DFT results

At the r2SCAN with spin-orbit coupling level, zinc germanium dinitride (ZnGeN2) in C222 shows an Eg (r2SCAN+SOC) of 1.90 eV. When ZnGeN2 (Pna21) is measured, the band gap is 3.4 eV (direct).